First-principles data

crystal, case, method, result
two-atom system of uncharged Sb and Te in free space, lowest-energy electronic state found, scalar-relativistic r2SCAN, energy of the next electron configuration found above the lowest (0.35 Å apart) 0.01 eV; energy of the next electron configuration found above the lowest (0.4 Å apart) 0.58 eV; energy of the next electron configuration found above the lowest (0.7 Å apart) 0.27 eV; energy of the next electron configuration found above the lowest (0.9 Å apart) 0.02 eV; energy of the next electron configuration found above the lowest (1 Å apart) 0.86 eV
an isolated pair of neutral Ge and Ru atoms, lowest electronic state found, scalar-relativistic r2SCAN, energy of the next electron configuration found above the lowest (0.3 Å apart) 0.91 eV; energy of the next electron configuration found above the lowest (0.35 Å apart) 0.18 eV; energy of the next electron configuration found above the lowest (0.4 Å apart) 0.14 eV; energy of the next electron configuration found above the lowest (0.45 Å apart) 0.87 eV; energy of the next electron configuration found above the lowest (0.5 Å apart) 0.18 eV; energy of the next electron configuration found above the lowest (0.8 Å apart) 0.85 eV